Calculated properties

Compound; Space group; System; Method; Remark; Result
trigonal KLi2LuSb2; P-3m1; -; r²SCAN; -; harmonic mean of the directional hole effective masses 0.429 m_0
(101)-oriented tetragonal Pd5Ni surface; P4/mmm; 10.6 Å film; r²SCAN; -; net magnetization 0.48 Bohr magnetons per atom
Ba2SrCr2O8; R3m; neutral Cr vacancy (site 2 of 2), 26-atom cell, from the pure elements; r²SCAN; -; ΔE_f 12.13 eV
rhombohedral CaLa2Ag2Al7; R3m; -; r²SCAN-L; doubtful: it includes the strain energy of another functional's geometry; ΔH_f -0.43 eV atom⁻¹
BaPtAs2O8; C2/m; neutral Ar interstitial, 36-atom cell, from the pure elements; GGA-PBEsol; -; ΔE_f 1.83 eV
tetragonal NaPoSe2; I41/amd; neutral Se(Na), 32-atom cell; r²SCAN; -; "average outward displacement of the defect's nearest neighbors -0.129 angstrom; maximum atomic displacement in the host lattice 0.277 angstrom"
monoclinic Ga2Se3; C2/m; -; r²SCAN+D3(BJ); -; "lattice parameter a 13.48 angstrom; lattice parameter b 3.689 angstrom; lattice parameter c 10.17 angstrom; density 4.986 g cm⁻³; mean NN distance 2.399 angstrom; interaxial angle β in the conventional cell 97.46 °"
Ge3Te4; C2/m; (001) surface, 12.4 Å film; HSE; -; theoretical E_gap 0.00 eV